Computed values

ScYN2 in P3m1 was studied in PBE (remark: without LO-TO splitting), where its highest phonon wavenumber at q = 0 (without LO–TO splitting) equals 532 cm^-1. Within PBEsol, half-Heusler HfNiSi (remark: without LO-TO splitting) is found to have a highest phonon wavenumber at q = 0 (without LO–TO splitting) of 311 cm^-1.